crystal & space group & system & method & remark & result \\
\hline
densified amorphous SiO2 & - & one NO molecule, at one cell's lowest site, centred 2.82 Å from the nearest atom of the undisturbed glass, closest contact N to O 2.65 Å & r2SCAN+rVV10 & not checked against measurements; the glass is a bond-switching model; the search can miss sites where the gas takes an electron or reacts & E$_{sol}$ (vs. free gas, < 0 if bound) -0.19 eV; ZPE correction to the solution energy 0.04 eV \\
crystalline Ga(C$_{6}$H$_{15}$N)Cl$_{3}$ (C$_{6}$H$_{15}$N SMILES: CCN(CC)CC) & - & molecular crystal, space group Pna21, 4 formula units per primitive cell, hypothetical packing copied from the Al analogue, an ordered model of a disordered crystal & rev-vdW-DF2 & - & mean bond length ⟨d(Ga–Cl)⟩ 2.191 Å; mean bond length ⟨d(Ga–N)⟩ 2.050 Å; shortest intermolecular d(Cl···H) 2.73 Å; shortest intermolecular d(C···H) 2.83 Å; min. intermol. H-H dist. 2.31 Å; shortest intermolecular d(Ga···C) 4.14 Å \\
Ni(PF$_{3}$)$_{3}$ adsorbed on the mixed aluminum/nickel-terminated (110) face of NiAl already covered with 4.9 Al(CH$_{3}$) species per square nanometer & - & 1.64 nm² cell & RPBE//rev-vdW-DF2 & the same calculation in rev-vdW-DF2 missed its lab check on clean surfaces & formation energy referenced to solid Ni and gas-phase HF, PH$_{3}$ and H$_{2}$ -2.82 eV; ΔE$_{ads}$ relative to the clean surface (positive = weaker adsorption) 1.23 eV \\
gas-phase dissociative ionization e⁻ + PtHMe3 → PtMe3⁺ + H + 2 e⁻ & - & - & PBE0-D3(BJ)//ωB97X-D3(BJ) & not checked against measurements & thermodynamic threshold (T = 0 K) 8.75 eV \\
W(CO)6 adsorbed on hydroxylated monoclinic ZrO2(-111), with 4.5 bridging OH per nm² & - & coverage 0.75 per nm², intact & rev-vdW-DF2//r2SCAN+rVV10 & not checked against measurements & adsorbate binding energy E$_{b}$ (more negative = stronger binding) -0.52 eV \\
HfZrO$_{4}$ (hafnium zirconate) & #2 & As on the Hf site (AsHf), an ordered alloy, with the pure elements as reservoirs & r2SCAN with HSE06 band edges & not checked against measurements & formation energy with the Fermi level at midgap 8.42 eV; preferred defect charge q with the electron chemical potential at mid-gap -1 e \\
gaseous OsO & - & - & ωB97M(2)//PBE0-D3(BJ) & spin-orbit coupling is treated only roughly; a ground state's spin is unsure & energy of the broken-symmetry singlet relative to the quintet -17.7 kJ/mol; relative energy of the triplet spin state with respect to the quintet -9.9 kJ mol⁻¹ \\
wurtzite Ga$_{0.75}$Sc$_{0.25}$N containing 8.33 at.% indium relative to total cations & - & stress-free, one quasi-random Ga32Sc12In4N48 cell, single domain & r2SCAN+rVV10 & not checked against measurements & elastic stiffness constant C$_{11}$ 289 GPa; elastic stiffness constant C$_{12}$ 139 GPa; elastic stiffness constant C$_{13}$ 119 GPa; elastic stiffness constant C$_{33}$ 258 GPa; elastic stiffness constant C$_{44}$ 76 GPa \\
splitting of chemisorbed TiBr$_{2}$ into adsorbed TiBr and a bromine adatom on Si-terminated C54-type TiSi$_{2}$(111) & - & - & RPBE//rev-vdW-DF2 & this method puts whole depositions too far uphill & energy of reaction with all species adsorbed separately 0.02 eV \\
bare TiN (100) substrate & - & C atom (bonded to 3 H and Al, and to Ti of the surface; one of 2 alike) of intact adsorbed AlMe3, coverage 0.86 per nm² & r2SCAN+rVV10 & - & C-H bond length (min) 1.09 Å; longest C–H bond 1.10 Å; C–Al bond length 2.02 Å; adsorbate–surface C–Ti bond length 2.62 Å; height z (z = 0 at the top heavy atom of the adsorbate-free surface) 2.5 Å \\
amorphous Ga2O3 & - & O atom (neighbours Ga at 1.87 Å (which has 3 O), Ga at 1.95 Å (5 O), Ga at 1.95 Å (4 O); 1.91 Å from the defect) at an O vacancy holding one H (charge 0; as H on metal; the missing O was bonded to 3 Ga; nearest metals Ga at 1.2 Å, Ga at 1.8 Å, Ga at 2.5 Å, Ga at 3.1 Å and Ga at 3.2 Å) & HSE06 on r2SCAN geometries & not checked against measurements; a learned potential made the glass; this form is never the stable one in HSE06 & ¹⁷O a$_{iso}$ -33.2 MHz; oxygen-17 principal hyperfine parameter A of smallest magnitude -18.0 MHz; ¹⁷O hyperfine coupling A$_{yy}$ (intermediate-magnitude principal value) -18.2 MHz; largest-magnitude ¹⁷O A-tensor principal component -63.5 MHz \\
gas-phase reaction Hf(CH3O)3Cp + Si(OH)(CH3)(OSiH3)2 → Hf(OSi(CH3)(OSiH3)2)(CH3O)3 + CpH & - & second reactant: a molecular model of a silanol beside a methyl; surface modeled: a low-k organosilicate & PW6B95-D3(BJ)//ωB97X-D3(BJ) & not checked against measurements & Δ$_{r}$H(298 K) -23.5 kJ mol⁻¹ \\
gaseous Zn(NHtBu)2 & - & name: bis(tert-butylamido)zinc & ωB97X-D3(BJ) & - & Hirshfeld atomic charge of Zn 0.50 e; Hirshfeld charge on each tert-butylamido ligand -0.25 e \\
adsorbate-free InP(110) & - & etch step HBr(g) → Br (on 1 In) + H (on 1 P) (HBr splitting its H-Br bond, starting over In and P), 1.47 nm² cell & r2SCAN+rVV10 & - & ΔZPE_ads (before reaction) 0.03 eV; ZPE correction to the reaction energy (separated reactants → product) 0.07 eV \\
Li–C pair (neutral atoms, isolated) & - & lowest electronic state found, relative to the separate atoms & scalar-relativistic PBE0 & not checked against measurements & interaction energy ΔE$_{int}$ at 0.25 Å 341.9 eV; interaction energy ΔE$_{int}$ at 0.3 Å 230.8 eV; interaction energy ΔE$_{int}$ at 0.35 Å 159.8 eV; interaction energy ΔE$_{int}$ at 0.4 Å 113.3 eV; interaction energy ΔE$_{int}$ at 0.45 Å 82.20 eV; interaction energy ΔE$_{int}$ at 0.5 Å 61.01 eV \\
N on O's site in amorphous In-Ga-Zn oxide (In:Ga:Zn = 3:1:2) & - & at an O site originally bonded to In at 2.08 Å, In at 2.09 Å, In at 2.12 Å, Fermi level at the conduction band minimum, against ½N2 and ½O2 & r²SCAN & a learned potential made the glass; not checked against measurements, and a related check on crystals missed; one site in one model; in a larger cell the conduction band may take its electrons & formation energy in charge state -1 4.52 eV \\